At the PBEsol level, cubic SnMn₂V (Fm-3m, no. 225) (remark: doubtful) shows a formation energy from the elements of -0.07 eV per atom.

According to r2SCAN, cubic TlAgZrMg (F-43m, no. 216) has a formation energy from the elements of -0.06 eV per atom.